Calculated properties

## gas-phase formation of SiHI2N(CH3)2 and H2 from SiH2I2 and HN(CH3)2 by protonolysis
PBE0-D3(BJ)//ωB97X-D3(BJ) results
reaction enthalpy at 298 K: -60.3 kJ/mol

## gas-phase ligand exchange MoH2(EtCp)2 + Zn(C2H5)2 → MoH(C2H5)(EtCp)2 + ZnH(C2H5)
r2SCAN-D4//ωB97X-D3(BJ) results
remark: not checked against measurements
reaction enthalpy at 298 K: 49.0 kJ/mol

## protolysis reaction Ga(CH3)3(g) + HN(CH3)2(g) → Ga(N(CH3)2)(CH3)2(g) + CH4(g)
PW6B95-D3(BJ)//ωB97X-D3(BJ) results
reaction enthalpy at 298 K: -70.8 kJ/mol

## gas-phase oxidative addition Rh(acac)(cod) + SiH2Cl2 -> Rh(SiH2Cl)(acac)(cod)Cl (acac = acetylacetonate, cod = 1,5-cyclooctadiene), acac: acetylacetonate, cod: 1,5-cyclooctadiene
PBE0-D3(BJ)//ωB97X-D3(BJ) results
remark: the same calculation in ωB97M-V missed its lab check on transition metals' reaction enthalpies; a species has a lower, rearranged form
reaction enthalpy at 298 K: 28.0 kJ/mol

## the gas-phase protolysis GeCl2(OH)2 + H2O → GeCl(OH)3 + HCl
CCSD(T)//ωB97X-D3(BJ) results
reaction enthalpy at 298 K: 20.8 kJ/mol

## gas-phase protolysis Ta((CH3)3CN)(N(CH3)2)3 + CH3CH(CH3)OH → Ta(CH3CH(CH3)O)((CH3)3CN)(N(CH3)2)2 + HN(CH3)2
PW6B95-D3(BJ)//ωB97X-D3(BJ) results
remark: the same calculation in ωB97M-V missed its lab check on transition metals' reaction enthalpies
reaction enthalpy at 298 K: -64.4 kJ/mol

## gas-phase ligand exchange Al(CH3CH(CH3)O)(CH3)2 + GeH4 → AlH(CH3CH(CH3)O)(CH3) + GeH3CH3
PW6B95-D3(BJ)//ωB97X-D3(BJ) results
remark: not checked against measurements
reaction enthalpy at 298 K: 17.0 kJ/mol

## the gas-phase abstraction Al(CH3)2Cl + O → Al(CH2)(CH3)Cl + OH
PBE0-D3(BJ)//ωB97X-D3(BJ) results
reaction enthalpy at 298 K: -20.4 kJ/mol

## gas-phase abstraction Ru(C2H5)Cp(CO)2 + O → Ru(CH3CH)Cp(CO)2 + OH
PBE0-D3(BJ)//ωB97X-D3(BJ) results
remark: the same calculation in ωB97M-V missed its lab check on transition metals' reaction enthalpies
reaction enthalpy at 298 K: -34.5 kJ/mol

## gas-phase formation of Mo(CH2CHCH2)3I and CH3CHCH2 from Mo(CH2CHCH2)4 and HI by protonolysis
r2SCAN-D4//ωB97X-D3(BJ) results
remark: the same calculation in ωB97M-V missed its lab check on transition metals' reaction enthalpies
reaction enthalpy at 298 K: -76.5 kJ/mol

## gas-phase ligand-exchange reaction Nb(N(CH3)2)5 + BH3 → NbH(N(CH3)2)4 + BH2N(CH3)2
PW6B95-D3(BJ)//ωB97X-D3(BJ) results
remark: not checked against measurements
reaction enthalpy at 298 K: -105.9 kJ/mol

## vapor-phase SiHCl insertion into a bond of HfI4 producing Hf(SiHClI)I3
r2SCAN-D4//ωB97X-D3(BJ) results
remark: the same calculation in ωB97M-V missed its lab check on transition metals' reaction enthalpies; the bond is only partly broken in the product
reaction enthalpy at 298 K: -116.7 kJ/mol

## gas-phase abstraction Mo((CH3)3CN)2(N(CH3)2)2 + H → Mo((CH3)3CN)2(CH3NCH2)(N(CH3)2) + H2
ωB97M-V//ωB97X-D3(BJ) results
remark: this method missed its lab check on transition metals' reaction enthalpies
reaction enthalpy at 298 K: -63.2 kJ/mol
Gibbs energy of reaction at 100 °C and 1 bar: -72.8 kJ/mol
Gibbs energy of reaction at 200 °C and 1 bar: -75.7 kJ/mol
Gibbs energy of reaction at 300 °C and 1 bar: -78.8 kJ/mol
Gibbs energy of reaction at 400 °C and 1 bar: -81.9 kJ/mol

## gas-phase formation of AlF3 and C2H6 from Al(C2H5)F2 and HF by protonolysis
PBE0-D3(BJ)//ωB97X-D3(BJ) results
reaction enthalpy at 298 K: -161.2 kJ/mol

## YCl2 + SiCl4 abstraction channel of the gas-phase YCl3 + SiCl3 reaction
PW6B95-D3(BJ)//ωB97X-D3(BJ) results
remark: the same calculation in ωB97M-V missed its lab check on transition metals' reaction enthalpies
reaction enthalpy at 298 K: 58.8 kJ/mol

## gas-phase addition MoO2(acac)2 + BCl3 → MoO(BCl2O)(acac)2Cl, acac: acetylacetonate
PBE0-D3(BJ)//ωB97X-D3(BJ) results
remark: not checked against measurements
reaction enthalpy at 298 K: -23.3 kJ/mol